We ran HSE06 ΔSCF on r2SCAN+rVV10 geometries on a surface Si atom (bonded to 4 N, and to O of the adsorbate; 1.6 Å below the adsorbate-free surface's top heavy atom) beside intact adsorbed MeOH on a-Si3N4 carrying 4.3 F and 4.3 NH per square nanometre (coverage 0.86 per nm²) (remark: its lab check passed, but had no case like this; one small patch, and a learned potential made the glass; the surface is metastable, as it has a lower form) and found that its Si 2p3/2 binding energy (referenced to the vacuum level of the adsorbate-free surface, calibrated to one measured line) is 107.22 eV and its EB(Si 2p3/2) − EB(substrate Si 2p3/2) is 0.13 eV.
When a Si atom (in SiH3; bonded to 3 H, and to Si of the surface) of reacted SiH2 (turned into SiH3 (with H from the slab, on Si)) on hydrogen-terminated silicon (111) with one hydrogen atom on each outermost silicon atom (coverage 0.87 per nm²) is calculated with PBEsol ΔSCF on r2SCAN+rVV10 geometries (remark: its lab check passed, but had no case like this; other products may be lower), the Si 2p3/2 binding energy (referenced to the vacuum level of the adsorbate-free surface, calibrated to one measured line) is 104.82 eV and the EB(Si 2p3/2) − EB(substrate Si 2p3/2) is 0.70 eV.